First-principles data

Bi₂Se₂S in Pnma, #62 by PET-OMat-S (machine-learned potential) (remark: doubtful: the cell and its end members may not have kept one structure) -> excess enthalpy over a mechanical mixture of Pnma Bi₂Se₃ and Pnma Bi₂S₃ 5.156 meV per atom